DFT results

* CaYSe2 (R-3m), under biaxial strain of +1.5% in the (0001) plane: r²SCAN average DOS within approximately ±0.2 eV of the Fermi level 0.385 states/eV per atom, mean Fermi velocity ⟨vF⟩ 6.128 10⁵ m/s, energy relative to the unstrained structure 3.774 meV/atom, avg. in-plane stress (+ = tension) 1.629 GPa
* NbIr (P2/m): BLYP average DOS within approximately ±0.2 eV of the Fermi level 0.984 states/eV per atom